Calculated properties

Formula & Case & Method & Remark & Hf 4f7/2 core ionization energy (relative to the vacuum level of the surface with no adsorbate, calibrated using one experimental peak) [eV] \\
\hline
chlorinated monoclinic HfO$_2$(-111) bearing Cl at 2.3 terminal and 6.9 bridging sites per nm² & surface Hf atom (bonded to 4 O and 3 Cl, and to O of the adsorbate; 1.9 Å below the adsorbate-free surface's top heavy atom) beside intact adsorbed MeOH, coverage 0.76 × 10¹⁴ cm⁻² & r2SCAN ΔSCF on r2SCAN+rVV10 geometries & its lab check passed, but had no case like this; its calibration, in a metal, may not carry over; less sure for a transition metal in a compound & 23.49 \\